Simulation summary

[r2SCAN] W₂GaC (P6₃/mmc), at 3 GPa: lowest optical phonon at the zone centre (negative if imaginary) = 61.51 cm⁻¹